DFT results

α-cristobalite SiO2(101) at a hydroxyl coverage of 4.9 nm⁻² (one OH per silanol Si), reaction O-SiH3* + OH → O-SiH2* + H2O (hydrogen abstraction by a radical; following O-H* + SiH3(NiPr2) → O-SiH3* + HNiPr2; the grafted Si is bonded to one O of the surface), 1.63 nm² supercell
functional: r2SCAN+rVV10
top of the slab's occupied states referenced to vacuum before the step: -8.12 eV
lowest unoccupied energy level of the starting slab with respect to vacuum: -1.52 eV
slab HOMO energy vs. vacuum after reaction (any gas-phase product removed): -5.50 eV
slab LUMO energy relative to vacuum after the reaction step (any gaseous product removed): -2.94 eV

bare (11-20) face of AlN, neutral Sb atom on N's site, 1.07 nm² supercell
functional: r2SCAN+rVV10
remark: includes a rearrangement of the surface; its k-points omit Γ, so the gap may be too wide
HOMO energy of the slab with Sb in the top atomic layer vs. vacuum: -5.72 eV
lowest unoccupied level of the slab with Sb in the top atomic layer, relative to vacuum: -2.56 eV
E_HOMO − E_vac of the slab with Sb in the second atomic layer: -4.75 eV
E_LUMO − E_vac of the slab with Sb in atomic layer 2: -2.55 eV

clean AlN(10-10) surface, etch step CCl4(g) → CCl3 (on 2 Al) + Cl (on 1 Al), where the CCl3 is held only through its Cl, with no bond from its C to the surface (CCl4 breaking its C-Cl bond), 0.93 nm² surface cell
functional: r2SCAN+rVV10
highest occupied orbital energy of the initial slab on the absolute vacuum scale: -5.84 eV
pre-reaction lowest unoccupied energy level of the slab with respect to vacuum: -2.73 eV
Δμ_z per cell (TS − initial surface, z pointing out of the surface): 0.37 e Å

bare α-Al2O3(0001), reaction Zr(NMe2)4 → Zr(NMe2)3* + NMe2* (dissociative adsorption), 1.37 nm² supercell
functional: r2SCAN+rVV10
top of the slab's occupied states referenced to vacuum before the step: -6.70 eV
lowest unoccupied energy level of the starting slab with respect to vacuum: -1.34 eV

hydroxylated m-ZrO2(-111) surface with 4.5 nm⁻² of bridging OH, reaction O-Zr(NMe2)3* → O-ZrH(NMe2)2* + MeN=CH2 (β-hydride elimination; following O-H* + Zr(NMe2)4 → O-Zr(NMe2)3* + HNMe2; the grafted Zr is bonded to two O of the surface), 1.33 nm² supercell
functional: r2SCAN+rVV10
top of the slab's occupied states referenced to vacuum before the step: -4.98 eV
lowest unoccupied energy level of the starting slab with respect to vacuum: -1.84 eV
change in the supercell dipole moment along the outward surface normal from the pre-reaction surface to the TS: 0.16 e Å

I-Ge(100) surface (2×1, 1 I on each dimer atom), etch step (*Ge)2(*GeI)GeI + HCl(g) → (*Ge)2GeICl + *GeHI (HCl breaking the Ge-Ge dimer bond), 1.28 nm² surface cell
functional: r2SCAN+rVV10
remark: its k-points omit Γ, so the gap may be too wide
highest occupied orbital energy of the initial slab on the absolute vacuum scale: -5.55 eV
pre-reaction lowest unoccupied energy level of the slab with respect to vacuum: -4.42 eV

hydroxylated rutile SnO2(110), with 4.7 terminal OH and 4.7 bridging OH per nm², etch step *Sn + *OH + HF(g) → *Sn-F + H2O(g) (HF turning OH into H2O), 1.29 nm² cell
functional: r2SCAN+rVV10
remark: sensitive to the slab's thickness
highest occupied orbital energy of the initial slab on the absolute vacuum scale: -7.49 eV
pre-reaction lowest unoccupied energy level of the slab with respect to vacuum: -5.20 eV
slab HOMO energy vs. vacuum after reaction, with any gas-phase product removed: -7.66 eV
lowest unoccupied energy level of the slab relative to vacuum after the reaction step and removal of any gaseous product: -5.39 eV

hydroxylated m-HfO2(-111) slab carrying 2.3 terminal OH and 2.3 bridging OH groups per square nanometre, reaction O-H* + MgCp2 → O-Mg(C5H5)* + CpH (first ligand exchange), 1.31 nm² supercell
functional: r2SCAN+rVV10
top of the slab's occupied states referenced to vacuum before the step: -7.02 eV
lowest unoccupied energy level of the starting slab with respect to vacuum: -2.18 eV